Relaxed structures from a DFT study of interstitial C at the threading screw (c-type) dislocation in AlN (P63mc)

They can include metastable forms and reference structures, such as a clean host or a free molecule. Learned potentials proposed many of the starting structures, and made any amorphous part.

The defect in the dipole's cell (Al336CN336), relaxed in r2SCAN:
673
Lattice="17.0646 -18.8737 2.4891 20.2065 18.8737 -2.4891 0 0 9.9566" pbc="T T T"
N 26.639 11.686 -1.407
N 17.368 11.677 -1.316
N 15.828 14.334 -1.291
N 20.452 11.694 -1.188
N 23.548 11.692 -1.222
N 18.893 14.413 -1.054
Al 14.23 9.882 -1.031
N 21.996 14.404 -1.018
Al 26.667 9.882 -0.867
Al 15.806 7.219 -0.831
Al 25.123 7.183 -0.754
Al 17.351 9.883 -0.762
Al 15.784 12.542 -0.813
Al 18.907 7.188 -0.652
Al 23.562 9.883 -0.685
Al 25.113 12.578 -0.66
N 20.438 17.108 -0.735
Al 17.357 4.502 -0.568
Al 22.016 7.184 -0.628
Al 20.454 9.885 -0.647
Al 18.89 12.584 -0.599
Al 22.003 12.582 -0.553
Al 20.465 4.492 -0.483
Al 23.586 4.482 -0.545
Al 17.318 15.269 -0.449
Al 20.441 15.275 -0.342
N 34.386 1.821 -0.17
N 4.912 4.504 -0.094
Al 1.803 0.885 0.131
Al 4.896 0.882 0.114
N 7.979 4.608 0.101
Al 14.119 -0.918 0.193
Al 26.537 -0.926 0.174
Al 35.969 0.887 0.209
N 31.24 1.849 0.168
N 9.336 2.068 0.178
Al 7.94 0.926 0.261
N 32.856 4.54 0.255
Al 32.815 0.89 0.38
N 9.596 7.195 0.395
Al 15.768 -3.573 0.489
Al 6.452 3.593 0.492
N 11.149 9.873 0.526
N 11.063 -4.492 0.607
N 29.772 -4.527 0.623
N 11.161 4.497 0.585
Al 29.643 -1.526 0.669
Al 11.069 1.499 0.672
N 29.719 4.512 0.689
Al 28.053 -3.818 0.847
Al 12.664 -3.519 0.826
Al 7.977 6.342 0.807
N 12.712 7.197 0.751
Al 26.586 -6.367 0.857
Al 31.332 3.574 0.95
Al 9.449 3.767 0.885
N 28.189 7.197 0.882
N 14.257 9.895 0.871
N 12.879 1.959 1.034
N 26.631 9.88 1.032
N 7.973 -4.482 1.069
N 31.442 -1.935 1.149
N 26.631 4.481 1.101
N 14.288 4.551 1.088
N 15.822 7.21 1.071
N 25.09 7.183 1.144
N 17.358 9.909 1.137
N 15.782 12.625 1.08
Al 11.129 -6.276 1.187
Al 29.727 -6.316 1.241
N 9.555 -1.734 1.237
N 28.195 1.728 1.185
Al 11.12 6.298 1.161
N 18.906 7.185 1.248
N 23.542 9.894 1.216
N 25.084 12.597 1.242
Al 9.57 -8.981 1.329
N 17.355 4.473 1.332
Al 29.782 6.291 1.293
N 22.001 7.182 1.274
Al 12.672 8.99 1.307
N 20.449 9.898 1.254
N 18.891 12.618 1.299
N 21.99 12.603 1.346
N 4.894 -4.475 1.366
N 20.453 4.471 1.419
N 23.553 4.471 1.358
N 17.302 15.343 1.442
Al 9.56 -3.616 1.524
N 6.423 -1.774 1.546
N 25.085 1.77 1.52
Al 28.221 3.602 1.543
Al 28.221 8.984 1.473
Al 14.212 11.683 1.466
Al 8.011 -6.297 1.563
Al 31.29 -3.684 1.61
N 15.777 1.749 1.567
N 21.996 1.767 1.648
Al 12.71 3.68 1.553
Al 14.241 6.341 1.567
Al 26.67 6.288 1.63
Al 15.788 9.005 1.618
N 20.427 15.306 1.555
N 3.342 -1.77 1.701
N 18.889 1.768 1.651
Al 25.107 8.978 1.72
Al 26.648 11.652 1.676
Al 15.68 14.437 1.74
N 34.363 -1.741 1.752
Al 17.341 6.295 1.805
Al 23.562 6.286 1.848
Al 18.892 8.991 1.801
Al 22.001 8.986 1.836
Al 17.321 11.702 1.758
Al 6.462 -3.609 1.933
Al 15.781 3.606 1.904
Al 25.122 3.6 1.929
Al 20.452 6.29 1.903
Al 20.436 11.689 1.887
Al 23.549 11.681 1.856
N 17.302 -0.929 1.977
N 20.415 -0.925 1.953
N 23.489 -0.936 1.959
N 26.444 -0.931 2.03
N 1.794 0.925 2.031
N 4.898 0.929 2.019
Al 18.85 14.393 2.018
Al 3.35 -3.602 2.104
N 14.096 -0.974 2.113
Al 29.459 0.806 2.079
N 7.946 0.942 2.128
N 35.95 0.931 2.103
Al 18.894 3.599 2.059
Al 22.008 3.596 2.065
Al 21.987 14.378 2.058
N 18.869 -3.61 2.244
N 21.975 -3.618 2.247
Al 7.875 -0.884 2.24
Al 10.662 -0.708 2.213
Al 14.146 0.947 2.179
Al 26.575 0.895 2.182
Al 17.325 0.911 2.321
Al 20.441 0.909 2.342
Al 23.544 0.905 2.309
N 32.777 0.911 2.307
Al 20.426 17.075 2.326
N 18.868 -14.374 2.359
N 20.426 -6.298 2.426
N 15.752 -3.614 2.384
N 25.073 -3.632 2.376
N 29.389 -0.969 2.383
Al 32.705 -0.984 2.423
Al 1.791 -0.908 2.419
Al 4.887 -0.912 2.361
N 10.98 1.007 2.44
N 6.471 3.62 2.399
N 15.752 -14.364 2.467
N 17.318 -11.681 2.533
N 20.425 -11.68 2.494
N 18.873 -8.987 2.522
N 21.977 -8.984 2.546
N 17.318 -6.294 2.489
N 23.536 -6.314 2.51
Al 35.937 -0.907 2.453
N 23.52 -11.655 2.605
N 15.769 -8.99 2.642
Al 18.866 -1.78 2.647
Al 21.957 -1.786 2.647
N 14.21 -11.658 2.717
N 25.093 -9.011 2.72
N 14.207 -6.33 2.695
N 12.634 -3.674 2.731
N 28.118 -3.731 2.696
Al 15.742 -1.764 2.72
Al 24.986 -1.794 2.742
Al 3.349 1.782 2.704
N 9.554 3.697 2.745
N 8.023 6.324 2.707
N 26.628 -6.352 2.756
Al 27.865 -1.88 2.819
Al 6.433 1.784 2.791
N 31.316 3.712 2.837
Al 17.32 -15.29 2.917
Al 20.42 -15.295 2.879
N 12.644 -8.979 2.899
Al 20.421 -4.48 2.894
Al 34.398 1.768 2.876
N 11.082 -11.665 3.015
Al 17.326 -4.474 2.959
Al 23.513 -4.496 2.962
Al 4.906 4.484 2.982
Al 14.218 -15.283 3.101
Al 18.875 -12.594 3.052
Al 21.967 -12.59 3.088
Al 20.423 -9.888 3.11
Al 18.878 -7.182 3.066
Al 21.968 -7.183 3.083
N 11.081 -6.294 3.088
N 29.754 -6.312 3.141
Al 9.493 1.852 3.055
N 11.161 6.276 3.062
Al 15.776 -12.585 3.163
Al 17.333 -9.892 3.155
Al 23.508 -9.88 3.217
N 9.532 -8.981 3.227
Al 15.79 -7.195 3.198
Al 14.241 -4.53 3.177
Al 26.568 -4.549 3.231
Al 7.976 4.521 3.232
N 29.743 6.309 3.192
N 12.711 8.97 3.207
Al 14.233 -9.875 3.342
Al 25.054 -7.216 3.256
Al 12.723 -1.952 3.315
Al 32.904 4.56 3.307
Al 12.68 -12.562 3.411
N 9.417 -3.72 3.393
Al 31.417 1.987 3.43
N 28.107 3.695 3.425
N 28.192 8.993 3.372
N 14.263 11.672 3.363
Al 26.627 -9.89 3.463
Al 12.678 -7.191 3.486
N 7.951 -6.325 3.463
N 31.169 -3.501 3.468
N 12.678 3.527 3.45
N 14.255 6.273 3.462
N 26.622 6.313 3.533
Al 9.566 7.189 3.467
N 15.811 8.976 3.515
Al 11.123 -9.884 3.637
Al 28.167 -7.212 3.56
N 25.084 8.987 3.621
Al 11.125 9.884 3.609
N 26.632 11.672 3.577
N 15.842 14.378 3.629
Al 11.098 -4.506 3.674
Al 29.657 -4.544 3.714
N 29.698 1.342 3.747
Al 11.078 4.496 3.683
N 17.356 6.268 3.704
N 18.908 8.974 3.7
N 22 8.979 3.738
N 17.366 11.679 3.653
Al 9.564 -7.202 3.847
N 6.419 -3.575 3.843
N 10.958 -1.369 3.804
N 15.796 3.563 3.795
N 25.093 3.559 3.839
Al 29.765 4.511 3.759
N 20.453 6.269 3.803
N 23.545 6.268 3.751
Al 12.666 7.187 3.841
N 20.453 11.689 3.788
N 23.546 11.695 3.756
N 18.908 14.394 3.919
N 3.326 -3.572 4.003
Al 30.123 -1.752 3.995
N 26.612 0.841 4.043
N 18.898 3.571 3.958
N 21.998 3.565 3.966
Al 28.22 7.201 3.952
Al 14.227 9.881 3.95
N 22.006 14.402 3.959
N 7.894 -0.867 4.085
N 14.139 0.868 4.093
Al 14.208 4.488 4.142
Al 15.783 7.189 4.147
Al 26.662 9.875 4.115
Al 15.79 12.572 4.132
Al 7.961 -4.592 4.185
Al 9.281 -2.052 4.216
N 17.323 0.878 4.215
N 20.444 0.877 4.242
N 23.549 0.865 4.212
Al 28.039 1.999 4.213
Al 26.641 4.558 4.215
Al 25.104 7.202 4.228
Al 17.342 9.88 4.21
N 20.491 17.105 4.227
N 1.778 -0.878 4.316
N 4.87 -0.878 4.26
N 35.919 -0.862 4.343
Al 12.479 1.769 4.251
Al 18.894 7.184 4.323
Al 20.45 9.882 4.33
Al 23.556 9.889 4.294
Al 25.114 12.58 4.317
Al 4.892 -4.503 4.444
Al 17.327 4.491 4.408
Al 23.562 4.487 4.437
Al 22.006 7.185 4.351
Al 18.895 12.574 4.376
Al 22.004 12.581 4.424
N 18.902 -1.809 4.546
N 22.02 -1.814 4.549
N 32.71 -0.737 4.514
Al 20.45 4.49 4.495
Al 17.354 15.256 4.521
N 15.812 -1.82 4.615
N 25.169 -1.82 4.644
N 3.372 1.808 4.605
Al 15.722 1.803 4.589
Al 25.119 1.784 4.64
Al 20.458 15.272 4.625
N 28.337 -1.935 4.731
Al 6.424 -1.809 4.684
N 6.51 1.806 4.691
Al 18.88 1.804 4.721
Al 22.006 1.799 4.727
N 17.312 -15.261 4.817
N 20.424 -15.263 4.78
N 20.444 -4.499 4.794
Al 3.336 -1.808 4.783
Al 34.338 -1.776 4.801
N 34.446 1.86 4.775
N 17.334 -4.502 4.858
N 23.567 -4.509 4.865
N 9.691 1.854 4.912
N 4.935 4.495 4.885
N 14.196 -15.258 4.995
N 18.876 -12.577 4.952
N 21.984 -12.573 4.989
N 20.434 -9.884 5.01
N 18.884 -7.192 4.967
N 21.994 -7.191 4.984
Al 17.357 -0.88 5.05
Al 20.457 -0.885 5.033
N 15.763 -12.569 5.062
N 17.329 -9.891 5.055
N 23.54 -9.88 5.116
N 15.789 -7.218 5.096
N 14.267 -4.606 5.072
N 26.692 -4.532 5.127
N 12.915 -2.067 5.145
Al 23.579 -0.886 5.056
Al 26.797 -0.929 5.116
Al 1.814 0.886 5.109
Al 4.929 0.88 5.102
N 8.055 4.511 5.122
Al 17.309 -17.089 5.233
N 14.213 -9.863 5.24
N 25.107 -7.212 5.153
Al 14.313 -0.924 5.219
Al 8.122 0.921 5.191
Al 35.982 0.899 5.182
N 32.911 4.643 5.205
N 12.661 -12.518 5.301
Al 18.894 -3.576 5.323
Al 21.998 -3.583 5.324
C 31.373 -0.969 5.257
N 31.552 2.146 5.262
Al 18.874 -14.393 5.437
N 26.668 -9.893 5.362
N 12.649 -7.194 5.388
Al 32.927 1.002 5.429
N 9.611 7.187 5.364
Al 15.773 -14.388 5.545
N 11.092 -9.875 5.537
N 28.238 -7.206 5.459
Al 20.436 -6.276 5.505
Al 15.796 -3.59 5.45
Al 25.105 -3.592 5.465
Al 6.476 3.577 5.486
N 11.157 9.874 5.507
Al 17.334 -11.691 5.611
Al 20.426 -11.687 5.572
Al 18.884 -8.982 5.6
Al 21.976 -8.978 5.628
Al 17.343 -6.28 5.564
Al 23.537 -6.285 5.594
N 11.087 -4.494 5.572
N 29.824 -4.493 5.632
N 11.181 4.497 5.576
Al 23.512 -11.674 5.693
Al 15.799 -8.991 5.723
N 9.536 -7.192 5.747
Al 11.186 -1.493 5.651
Al 29.948 1.265 5.681
N 29.733 4.537 5.663
N 12.709 7.185 5.738
Al 14.242 -11.657 5.792
Al 25.079 -8.995 5.8
Al 14.269 -6.339 5.788
Al 26.638 -6.307 5.831
Al 28.2 -3.558 5.822
Al 9.58 3.526 5.806
Al 8.018 6.289 5.778
N 14.263 9.876 5.849
Al 12.8 -3.763 5.859
N 28.184 7.216 5.852
Al 12.679 -8.983 5.976
N 9.374 -1.954 6.027
N 28.11 1.873 6.027
Al 31.421 3.795 5.994
N 14.276 4.484 6.025
N 15.817 7.185 6.043
N 26.641 9.903 6.014
N 15.847 12.541 6.037
Al 11.126 -11.668 6.099
N 7.962 -4.547 6.089
N 26.645 4.514 6.119
N 25.092 7.196 6.128
N 17.372 9.873 6.111
Al 11.128 -6.293 6.152
Al 29.741 -6.282 6.241
N 12.694 1.741 6.189
Al 11.117 6.28 6.151
N 18.912 7.174 6.225
N 20.458 9.888 6.232
N 23.548 9.898 6.195
N 25.099 12.608 6.217
Al 9.572 -8.986 6.304
N 4.896 -4.47 6.344
N 17.357 4.473 6.311
N 23.565 4.46 6.338
Al 29.775 6.32 6.261
N 22.007 7.177 6.253
Al 12.676 8.98 6.285
N 18.916 12.594 6.28
N 22.005 12.601 6.325
N 20.462 4.466 6.397
Al 14.24 11.663 6.432
N 17.379 15.294 6.432
Al 9.541 -3.674 6.546
N 31.605 -1.736 6.532
N 25.15 1.724 6.54
N 15.827 1.775 6.493
Al 12.688 3.62 6.482
Al 14.236 6.297 6.521
Al 28.225 9 6.452
N 20.465 15.301 6.527
Al 8.008 -6.338 6.564
Al 31.362 -3.602 6.582
N 6.477 -1.746 6.579
N 18.912 1.768 6.623
N 22.025 1.758 6.63
Al 28.238 3.618 6.566
Al 26.673 6.312 6.625
Al 15.791 8.983 6.59
N 3.371 -1.767 6.684
N 34.539 -1.782 6.676
Al 25.115 8.991 6.701
Al 17.359 11.65 6.737
Al 26.673 11.686 6.654
Al 17.345 6.292 6.783
Al 23.57 6.282 6.827
Al 18.904 8.975 6.779
Al 22.011 8.982 6.815
Al 23.565 11.685 6.833
Al 15.844 14.273 6.763
Al 6.471 -3.604 6.912
N 20.462 -0.927 6.932
N 23.592 -0.943 6.947
Al 15.788 3.609 6.881
Al 25.143 3.582 6.904
Al 20.459 6.284 6.881
Al 20.457 11.677 6.867
N 26.835 -1.027 7.033
N 17.355 -0.928 6.955
N 1.819 0.925 7.011
N 4.941 0.931 6.997
Al 18.903 3.598 7.034
Al 22.02 3.59 7.045
Al 18.91 14.368 6.999
Al 22.016 14.375 7.035
N 17.321 -17.059 7.133
Al 3.36 -3.6 7.083
N 14.309 -0.936 7.083
Al 26.778 0.902 7.133
N 35.981 0.931 7.09
N 8.149 0.976 7.113
N 18.891 -3.61 7.223
N 22.005 -3.62 7.222
Al 8.111 -0.945 7.181
Al 11.574 0.732 7.17
Al 14.37 0.89 7.191
N 18.88 -14.374 7.338
Al 4.932 -0.909 7.342
Al 30.473 -0.535 7.343
Al 17.365 0.912 7.295
Al 20.466 0.907 7.32
Al 23.59 0.899 7.297
N 32.907 0.965 7.29
Al 20.486 17.061 7.323
N 15.773 -14.348 7.444
N 20.438 -6.299 7.404
N 15.778 -3.615 7.356
N 25.124 -3.64 7.355
N 11.282 -0.983 7.403
Al 1.83 -0.909 7.397
Al 33.146 -0.857 7.418
Al 36.044 -0.91 7.437
N 6.491 3.615 7.382
N 17.329 -11.674 7.511
N 20.437 -11.684 7.473
N 18.882 -8.987 7.5
N 21.989 -8.991 7.526
N 17.331 -6.295 7.464
N 23.551 -6.31 7.492
N 23.545 -11.683 7.589
N 15.78 -8.978 7.622
Al 18.903 -1.78 7.627
Al 22.013 -1.788 7.62
N 14.231 -11.624 7.69
N 25.103 -9.012 7.696
N 14.225 -6.315 7.689
N 26.662 -6.349 7.718
N 12.694 -3.687 7.719
N 28.245 -3.684 7.725
Al 15.818 -1.78 7.74
Al 25.152 -1.789 7.671
N 29.866 1.113 7.679
Al 3.376 1.783 7.679
Al 6.503 1.766 7.726
N 9.608 3.678 7.711
N 8.035 6.331 7.67
Al 17.33 -15.286 7.893
Al 20.434 -15.296 7.857
N 12.648 -8.967 7.877
Al 17.343 -4.478 7.934
Al 20.441 -4.48 7.871
Al 23.543 -4.487 7.945
Al 34.455 1.815 7.891
N 31.346 3.737 7.869
Al 18.883 -12.593 8.03
N 11.09 -11.643 8.001
Al 18.887 -7.182 8.045
Al 12.755 -1.841 8.019
Al 4.916 4.476 7.963
Al 14.234 -15.247 8.062
Al 15.787 -12.571 8.138
Al 21.98 -12.598 8.069
Al 17.34 -9.886 8.135
Al 20.431 -9.89 8.088
Al 21.981 -7.185 8.061
N 11.086 -6.266 8.054
N 29.785 -6.313 8.138
N 11.164 6.295 8.053
Al 23.524 -9.894 8.192
N 9.535 -8.959 8.206
Al 15.802 -7.187 8.185
Al 25.076 -7.211 8.224
Al 14.271 -4.512 8.203
Al 26.63 -4.542 8.168
Al 31.383 1.924 8.248
Al 8.003 4.532 8.161
N 29.74 6.307 8.161
N 12.713 8.979 8.185
Al 14.243 -9.853 8.322
Al 28.214 -1.939 8.27
Al 9.518 1.955 8.3
Al 32.93 4.559 8.325
N 14.265 11.669 8.333
Al 12.712 -12.502 8.395
Al 26.634 -9.897 8.438
N 9.571 -3.516 8.445
N 12.829 3.725 8.352
N 14.295 6.328 8.422
Al 9.566 7.189 8.449
N 28.193 8.989 8.352
Al 12.682 -7.177 8.459
Al 28.187 -7.205 8.541
N 7.992 -6.266 8.459
N 31.461 -3.726 8.461
N 28.225 3.533 8.471
N 26.653 6.271 8.521
N 15.823 8.993 8.491
Al 11.124 -9.864 8.618
Al 11.148 4.506 8.641
N 25.095 8.978 8.6
Al 11.118 9.872 8.584
Al 11.171 -4.487 8.67
Al 29.787 -4.523 8.691
N 17.369 6.277 8.686
N 23.556 6.263 8.726
N 18.914 8.976 8.681
N 22.004 8.979 8.716
Al 9.581 -7.18 8.838
N 6.453 -3.56 8.803
N 29.942 -1.367 8.815
N 11.286 1.382 8.773
N 25.115 3.548 8.798
N 15.827 3.578 8.791
Al 29.801 4.522 8.755
N 20.462 6.27 8.781
Al 12.682 7.2 8.807
N 18.918 3.572 8.934
N 22.014 3.566 8.944
Al 28.229 7.197 8.94
N 3.354 -3.572 8.982
N 26.752 0.82 9.046
N 14.348 0.873 9.038
Al 8.044 -4.484 9.143
N 8.114 -0.864 9.098
Al 14.287 4.593 9.14
N 4.933 -0.876 9.235
N 33.016 -0.855 9.244
N 17.375 0.879 9.194
N 20.465 0.878 9.219
N 23.581 0.867 9.191
Al 28.452 1.733 9.158
Al 12.964 2.057 9.178
Al 26.7 4.477 9.169
Al 31.617 -2.046 9.283
Al 9.774 -1.767 9.261
N 1.82 -0.88 9.297
N 36.01 -0.88 9.338
Al 4.927 -4.493 9.419
N 18.866 -1.808 9.527
N 21.973 -1.82 9.516
Al 6.534 -1.802 9.599
N 15.73 -1.804 9.642
N 25.048 -1.847 9.558
N 3.35 1.811 9.578
N 6.438 1.823 9.622
Al 15.824 1.81 9.628
Al 25.188 1.788 9.571
Al 18.913 1.808 9.706
Al 22.029 1.801 9.702
N 17.323 -15.256 9.794
N 20.436 -15.263 9.756
N 17.306 -4.494 9.837
N 20.423 -4.5 9.771
N 23.53 -4.519 9.844
Al 3.384 -1.808 9.756
Al 34.47 -1.816 9.805
N 18.877 -12.575 9.93
N 18.87 -7.188 9.946
N 12.544 -1.848 9.877
N 14.216 -15.235 9.968
N 15.767 -12.558 10.04
N 21.986 -12.58 9.969
N 17.321 -9.88 10.034
N 20.428 -9.886 9.988
N 21.978 -7.196 9.96
Al 17.314 -0.878 10.039
Al 20.427 -0.885 10.009
Al 23.517 -0.893 10.011
N 23.531 -9.891 10.089
N 15.763 -7.187 10.081
N 25.075 -7.246 10.122
N 26.58 -4.646 10.056
N 14.186 -4.506 10.094
N 27.93 -2.101 10.113
Al 17.335 -17.083 10.212
N 14.209 -9.856 10.22
N 12.669 -12.519 10.293
N 26.662 -9.898 10.34
Al 18.873 -3.575 10.301
Al 21.973 -3.583 10.302
Al 18.883 -14.39 10.415
N 12.633 -7.183 10.357
N 28.213 -7.221 10.443
Al 25.065 -3.606 10.423
Al 15.787 -14.373 10.521
Al 20.427 -11.689 10.55
N 11.09 -9.869 10.516
Al 17.329 -6.271 10.546
Al 20.425 -6.277 10.482
Al 17.335 -11.682 10.59
Al 18.88 -8.979 10.578
Al 21.97 -8.982 10.602
Al 23.52 -6.295 10.564
Al 23.515 -11.681 10.662
Al 15.788 -8.973 10.702
N 9.537 -7.183 10.735
Al 14.247 -11.651 10.777
Al 25.064 -9.014 10.776
Al 14.227 -6.284 10.76
Al 12.676 -8.971 10.955
Al 11.126 -11.665 11.074
N 17.305 -17.059 12.111
